Computed values

| formula | case | theory | remark | ²⁷Al CQ [MHz] | Voronoi spin population of the atom [electrons] |
|---|---|---|---|---|---|
| AlN (aluminium nitride) | Mg_Al–Ga_Al center, charge 0, spin 1/2, about Cs symmetry, nucleus: Al with 4 N at 1.88 to 1.89 Å, 2.89 Å from the atom with the most spin | r2SCAN on HSE06 geometries | - | 1.44 | -0.005 |
| corundum (aluminum(III) oxide) | Mg_Al–Ge_Al center, charge +1, spin 1/2, about C1 symmetry, nucleus: Al with 6 O at 1.83 to 2.01 Å, 1.85 Å from the atom with the most spin | r2SCAN on HSE06 geometries | HSE06, which gave the structure, may spread the hole too far | 2.89 | -0.006 |